Computed values

| Compound | Case | Method | Remark | Core-level Al 2p3/2 binding energy (from the vacuum level of the adsorbate-free surface, calibrated to one measured line) [eV] |
|---|---|---|---|---|
| clean amorphous Al2O3 | surface Al atom (bonded to 4 O, and to Cl of the adsorbate; 1.0 Å below the adsorbate-free surface's top heavy atom) beside reacted TiCl4 (split into Cl3Ti (on Al and O) and Cl (on Al)), coverage 0.90 per nm² | r²SCAN ΔSCF on r²SCAN+rVV10 geometries | its lab check passed, but had no case like this; one small patch, and a learned potential made the glass; its calibration, in a metal, may not carry over; other products may be lower | 80.40 |